C3H5N9O3 [P21] by r2SCAN+rVV10 -> elastic modulus c44 6.2 GPa, elastic modulus c55 7.9 GPa, elastic modulus c66 12.6 GPa, elastic modulus c15 -5.3 GPa, elastic modulus c25 -2.3 GPa, elastic modulus c35 0.4 GPa
C13H10BrNO2 [P-1] by r2SCAN+rVV10 -> average volume per atom 10.2 A^3/atom